DFT results

We ran r²SCAN+rVV10 on IrLa4S3 (Cmmm) and found that its nearest neighbours (La–Ir) is 2.84 Å and its nearest neighbours (La–S) is 2.94 Å.

When PPbRbS4 (Pnma) is calculated with r²SCAN+rVV10, the nearest neighbours (P–S) is 2.03 Å, the nearest neighbours (Pb–S) is 2.91 Å and the nearest neighbours (Rb–S) is 3.36 Å.